formula  symmetry  theory  a-axis hole mass mh,a [m_0]  effective mass of holes in the c direction [m_0]  mh* (∥ b) [m_0]
Cd3Zn2TeSe4  Imm2  r²SCAN+rVV10  0.19  1.5  46